First-principles data

Formula  Case  Method  Remark  Transition-state energy relative to the adsorbed reactant [eV]  Activation energy of the reverse reaction from the separately adsorbed products [eV]
splitting of surface-bound CH3CH2OH into surface-bound CH2CH2OH and one hydrogen adatom on iridium (111) precovered with methylcyclopentadienyl at an areal density of 1.9 nm⁻²  simulation cell of 1.61 nm² in the surface plane  rev-vdW-DF2  this method missed its lab check on clean surfaces' barriers  0.83  0.95